First-principles data

We ran r2SCAN+rVV10 on Sc2CoIn in P4/mmm, tetragonal and found that its plasma frequency anisotropy ω_p,mid/ω_p,max along the principal axes is 1, its integrated solar absorptance A_sol of an optically flat surface is 50 %, its light transmittance τ_v of a layer of thickness 10 nm under daylight illumination is 27 %, its plasmonic quality factor −ε_1/ε_2 at 633 nm is 0.00, its reflectance at 633 nm is 44 % and its reflectance contrast between polarisations at 633 nm is 6 points.

We ran r2SCAN+rVV10 on Ti5O2 in C2/c, monoclinic and found that its plasma frequency anisotropy ω_p,mid/ω_p,max along the principal axes is 0.77, its integrated solar absorptance A_sol of an optically flat surface is 45 %, its light transmittance τ_v of a layer of thickness 10 nm under daylight illumination is 20 %, its plasmonic quality factor −ε_1/ε_2 at 633 nm is 0.00, its reflectance at 633 nm is 52 % and its reflectance contrast between polarisations at 633 nm is 6 points.

When Ti2ZnN in Cmcm, orthorhombic is calculated with r²SCAN, the plasma frequency anisotropy ω_p,mid/ω_p,max along the principal axes is 0.72, the integrated solar absorptance A_sol of an optically flat surface is 45 %, the light transmittance τ_v of a layer of thickness 10 nm under daylight illumination is 23 %, the plasmonic quality factor −ε_1/ε_2 at 633 nm is 0.00, the reflectance at 633 nm is 52 % and the reflectance contrast between polarisations at 633 nm is 1 points.

We ran r²SCAN on MgCu2-type ScFe2 and found that its plasma frequency anisotropy ω_p,mid/ω_p,max along the principal axes is 1, its integrated solar absorptance A_sol of an optically flat surface is 42 %, its light transmittance τ_v of a layer of thickness 10 nm under daylight illumination is 22 %, its plasmonic quality factor −ε_1/ε_2 at 633 nm is 0.13, its reflectance at 633 nm is 61 % and its reflectance contrast between polarisations at 633 nm is 0 points.

When Ta4Fe4Si7 in I4/mmm, tetragonal is calculated with r²SCAN, the plasma frequency anisotropy ω_p,mid/ω_p,max along the principal axes is 0.84, the integrated solar absorptance A_sol of an optically flat surface is 45 %, the light transmittance τ_v of a layer of thickness 200 nm under daylight illumination is 0.00 %, the plasmonic quality factor −ε_1/ε_2 at 555 nm is 0.00, the reflectance at 555 nm is 50 % and the reflectance contrast between polarisations at 555 nm is 1 points.

We ran r²SCAN on AuBe5-type ZrCu5 and found that its plasma frequency anisotropy ω_p,mid/ω_p,max along the principal axes is 1, its integrated solar absorptance A_sol of an optically flat surface is 38 %, its light transmittance τ_v of a layer of thickness 10 nm under daylight illumination is 22 %, its plasmonic quality factor −ε_1/ε_2 at 633 nm is 0.16, its reflectance at 633 nm is 61 % and its reflectance contrast between polarisations at 633 nm is 0 points.

We ran r²SCAN on Zr4CN3 in R-3m, rhombohedral and found that its plasma frequency anisotropy ω_p,mid/ω_p,max along the principal axes is 1, its integrated solar absorptance A_sol of an optically flat surface is 25 %, its light transmittance τ_v of a layer of thickness 10 nm under daylight illumination is 77 %, its plasmonic quality factor −ε_1/ε_2 at 800 nm is 6.445, its reflectance at 800 nm is 94 % and its reflectance contrast between polarisations at 800 nm is 3 points.

We ran r²SCAN on Hf6FeGa2 in P-62m, hexagonal and found that its plasma frequency anisotropy ω_p,mid/ω_p,max along the principal axes is 0.42, its integrated solar absorptance A_sol of an optically flat surface is 45 %, its light transmittance τ_v of a layer of thickness 10 nm under daylight illumination is 26 %, its plasmonic quality factor −ε_1/ε_2 at 633 nm is 0.00, its reflectance at 633 nm is 47 % and its reflectance contrast between polarisations at 633 nm is 1 points.

We ran r²SCAN on ordered NiGe0.75Si0.25 in P2_1/m, monoclinic and found that its plasma frequency anisotropy ω_p,mid/ω_p,max along the principal axes is 0.99, its integrated solar absorptance A_sol of an optically flat surface is 44 %, its light transmittance τ_v of a layer of thickness 10 nm under daylight illumination is 21 %, its plasmonic quality factor −ε_1/ε_2 at 800 nm is 0.00, its reflectance at 800 nm is 51 % and its reflectance contrast between polarisations at 800 nm is 11 points.

We ran r²SCAN on ScAg3 in Pmmn, orthorhombic and found that its plasma frequency anisotropy ω_p,mid/ω_p,max along the principal axes is 0.91, its integrated solar absorptance A_sol of an optically flat surface is 40 %, its light transmittance τ_v of a layer of thickness 10 nm under daylight illumination is 36 %, its plasmonic quality factor −ε_1/ε_2 at 633 nm is 0.33, its reflectance at 633 nm is 58 % and its reflectance contrast between polarisations at 633 nm is 13 points.

We ran r²SCAN on Mo9NiSi6 in I-42m, tetragonal and found that its plasma frequency anisotropy ω_p,mid/ω_p,max along the principal axes is 0.78, its integrated solar absorptance A_sol of an optically flat surface is 38 %, its light transmittance τ_v of a layer of thickness 200 nm under daylight illumination is 0.00 %, its plasmonic quality factor −ε_1/ε_2 at 555 nm is 0.15, its reflectance at 555 nm is 59 % and its reflectance contrast between polarisations at 555 nm is 1 points.

We ran r²SCAN on SrInBi2 in P4/mmm, tetragonal and found that its plasma frequency anisotropy ω_p,mid/ω_p,max along the principal axes is 1, its integrated solar absorptance A_sol of an optically flat surface is 24 %, its light transmittance τ_v of a layer of thickness 10 nm under daylight illumination is 27 %, its plasmonic quality factor −ε_1/ε_2 at 633 nm is 1.15, its reflectance at 633 nm is 76 % and its reflectance contrast between polarisations at 633 nm is 18 points.

We ran r²SCAN on Zr2Se3 in R-3, rhombohedral and found that its plasma frequency anisotropy ω_p,mid/ω_p,max along the principal axes is 1, its integrated solar absorptance A_sol of an optically flat surface is 61 %, its light transmittance τ_v of a layer of thickness 10 nm under daylight illumination is 61 %, its plasmonic quality factor −ε_1/ε_2 at 633 nm is 0.00, its reflectance at 633 nm is 27 % and its reflectance contrast between polarisations at 633 nm is 7 points.

When FeCo2 in P4/mmm, tetragonal is calculated with r²SCAN, the plasma frequency anisotropy ω_p,mid/ω_p,max along the principal axes is 1, the integrated solar absorptance A_sol of an optically flat surface is 35 %, the light transmittance τ_v of a layer of thickness 200 nm under daylight illumination is 0.00 %, the plasmonic quality factor −ε_1/ε_2 at 555 nm is 0.00, the reflectance at 555 nm is 50 % and the reflectance contrast between polarisations at 555 nm is 0 points.

When VGe2 in P6_222, hexagonal is calculated with r²SCAN, the plasma frequency anisotropy ω_p,mid/ω_p,max along the principal axes is 0.88, the integrated solar absorptance A_sol of an optically flat surface is 46 %, the light transmittance τ_v of a layer of thickness 10 nm under daylight illumination is 19 %, the plasmonic quality factor −ε_1/ε_2 at 250 nm is 0.133, the reflectance at 250 nm is 60 % and the reflectance contrast between polarisations at 250 nm is 7 points.

When Nb5Rh in Cmmm, orthorhombic is calculated with r²SCAN, the plasma frequency anisotropy ω_p,mid/ω_p,max along the principal axes is 0.93, the integrated solar absorptance A_sol of an optically flat surface is 30 %, the light transmittance τ_v of a layer of thickness 10 nm under daylight illumination is 17 %, the plasmonic quality factor −ε_1/ε_2 at 633 nm is 0.55, the reflectance at 633 nm is 71 % and the reflectance contrast between polarisations at 633 nm is 7 points.

When HfSn2 in P6222 is calculated with r2SCAN+rVV10, the plasma frequency anisotropy ω_p,mid/ω_p,max along the principal axes is 1, the integrated solar absorptance A_sol of an optically flat surface is 41 %, the light transmittance τ_v of a layer of thickness 10 nm under daylight illumination is 18 %, the plasmonic quality factor −ε_1/ε_2 at 633 nm is 0.00, the reflectance at 633 nm is 59 % and the reflectance contrast between polarisations at 633 nm is 6 points.

When La3ZnGa2 in P-3m1 is calculated with r²SCAN, the plasma frequency anisotropy ω_p,mid/ω_p,max along the principal axes is 0.98, the integrated solar absorptance A_sol of an optically flat surface is 39 %, the light transmittance τ_v of a layer of thickness 200 nm under daylight illumination is 0.00 %, the plasmonic quality factor −ε_1/ε_2 at 555 nm is 0.29, the reflectance at 555 nm is 63 % and the reflectance contrast between polarisations at 555 nm is 0 points.

We ran r2SCAN+D4 on TiTe5 in Cmcm, orthorhombic (remark: only rough, in a semimetal) and found that its plasma frequency anisotropy ω_p,mid/ω_p,max along the principal axes is 0.91.

We ran r²SCAN on MnGaGe in P4/nmm and found that its plasma frequency anisotropy ω_p,mid/ω_p,max along the principal axes is 1, its integrated solar absorptance A_sol of an optically flat surface is 43 %, its light transmittance τ_v of a layer of thickness 10 nm under daylight illumination is 23 %, its plasmonic quality factor −ε_1/ε_2 at 633 nm is 0.00, its reflectance at 633 nm is 52 % and its reflectance contrast between polarisations at 633 nm is 6 points.

We ran r²SCAN on Tm2Ir3Ga9 in Cmcm, orthorhombic and found that its plasma frequency anisotropy ω_p,mid/ω_p,max along the principal axes is 0.99, its integrated solar absorptance A_sol of an optically flat surface is 50 %, its light transmittance τ_v of a layer of thickness 10 nm under daylight illumination is 19 %, its plasmonic quality factor −ε_1/ε_2 at 633 nm is 0.00, its reflectance at 633 nm is 49 % and its reflectance contrast between polarisations at 633 nm is 3 points.

When Cu2MnTe3 in P2_1/m, monoclinic is calculated with r²SCAN, the plasma frequency anisotropy ω_p,mid/ω_p,max along the principal axes is 0.57, the integrated solar absorptance A_sol of an optically flat surface is 60 %, the light transmittance τ_v of a layer of thickness 10 nm under daylight illumination is 53 %, the plasmonic quality factor −ε_1/ε_2 at 633 nm is 0.00, the reflectance at 633 nm is 29 % and the reflectance contrast between polarisations at 633 nm is 12 points.

When MAX-phase Hf2AlC is calculated with r²SCAN, the plasma frequency anisotropy ω_p,mid/ω_p,max along the principal axes is 1, the integrated solar absorptance A_sol of an optically flat surface is 49 %, the light transmittance τ_v of a layer of thickness 10 nm under daylight illumination is 34 %, the plasmonic quality factor −ε_1/ε_2 at 633 nm is 0.00, the reflectance at 633 nm is 47 % and the reflectance contrast between polarisations at 633 nm is 11 points.

We ran r²SCAN on Ti3CSe in Cmcm, orthorhombic and found that its plasma frequency anisotropy ω_p,mid/ω_p,max along the principal axes is 0.97, its integrated solar absorptance A_sol of an optically flat surface is 43 %, its light transmittance τ_v of a layer of thickness 10 nm under daylight illumination is 30 %, its plasmonic quality factor −ε_1/ε_2 at 633 nm is 0.11, its reflectance at 633 nm is 55 % and its reflectance contrast between polarisations at 633 nm is 3 points.

When Pr3GeN in Pm-3m, cubic is calculated with r²SCAN, the plasma frequency anisotropy ω_p,mid/ω_p,max along the principal axes is 1, the integrated solar absorptance A_sol of an optically flat surface is 48 %, the light transmittance τ_v of a layer of thickness 10 nm under daylight illumination is 32 %, the plasmonic quality factor −ε_1/ε_2 at 633 nm is 0.00, the reflectance at 633 nm is 51 % and the reflectance contrast between polarisations at 633 nm is 0 points.

We ran r²SCAN on Nb5S2 in I4/mmm and found that its plasma frequency anisotropy ω_p,mid/ω_p,max along the principal axes is 1, its integrated solar absorptance A_sol of an optically flat surface is 38 %, its light transmittance τ_v of a layer of thickness 10 nm under daylight illumination is 21 %, its plasmonic quality factor −ε_1/ε_2 at 633 nm is 0.16, its reflectance at 633 nm is 59 % and its reflectance contrast between polarisations at 633 nm is 9 points.

We ran r²SCAN on Sc6MgNi2 in Immm, orthorhombic and found that its plasma frequency anisotropy ω_p,mid/ω_p,max along the principal axes is 0.78, its integrated solar absorptance A_sol of an optically flat surface is 42 %, its light transmittance τ_v of a layer of thickness 10 nm under daylight illumination is 30 %, its plasmonic quality factor −ε_1/ε_2 at 250 nm is 0.236, its reflectance at 250 nm is 38 % and its reflectance contrast between polarisations at 250 nm is 10 points.

When Mn6AlSi in P4/mmm, tetragonal is calculated with r²SCAN, the plasma frequency anisotropy ω_p,mid/ω_p,max along the principal axes is 1, the integrated solar absorptance A_sol of an optically flat surface is 46 %, the light transmittance τ_v of a layer of thickness 10 nm under daylight illumination is 21 %, the plasmonic quality factor −ε_1/ε_2 at 633 nm is 0.00, the reflectance at 633 nm is 53 % and the reflectance contrast between polarisations at 633 nm is 5 points.

When Co2Al in P-3m1, trigonal is calculated with r²SCAN, the plasma frequency anisotropy ω_p,mid/ω_p,max along the principal axes is 1, the integrated solar absorptance A_sol of an optically flat surface is 38 %, the light transmittance τ_v of a layer of thickness 10 nm under daylight illumination is 37 %, the plasmonic quality factor −ε_1/ε_2 at 633 nm is 0.75, the reflectance at 633 nm is 65 % and the reflectance contrast between polarisations at 633 nm is 5 points.

We ran r2SCAN+rVV10 on La10C4I15 in P-1, triclinic and found that its plasma frequency anisotropy ω_p,mid/ω_p,max along the principal axes is 0.26, its integrated solar absorptance A_sol of an optically flat surface is 77 %, its light transmittance τ_v of a layer of thickness 10 nm under daylight illumination is 59 %, its plasmonic quality factor −ε_1/ε_2 at 633 nm is 0.00, its reflectance at 633 nm is 24 % and its reflectance contrast between polarisations at 633 nm is 15 points.

When HfZrTi2Sb2 in I4mm, tetragonal is calculated with r²SCAN, the plasma frequency anisotropy ω_p,mid/ω_p,max along the principal axes is 0.92, the integrated solar absorptance A_sol of an optically flat surface is 46 %, the light transmittance τ_v of a layer of thickness 200 nm under daylight illumination is 0.00 %, the plasmonic quality factor −ε_1/ε_2 at 555 nm is 0.00, the reflectance at 555 nm is 48 % and the reflectance contrast between polarisations at 555 nm is 9 points.

We ran r2SCAN+rVV10 on PaN in Fm-3m, cubic and found that its plasma frequency anisotropy ω_p,mid/ω_p,max along the principal axes is 1, its integrated solar absorptance A_sol of an optically flat surface is 48 %, its light transmittance τ_v of a layer of thickness 200 nm under daylight illumination is 0.00 %, its plasmonic quality factor −ε_1/ε_2 at 555 nm is 0.43, its reflectance at 555 nm is 51 % and its reflectance contrast between polarisations at 555 nm is 0 points.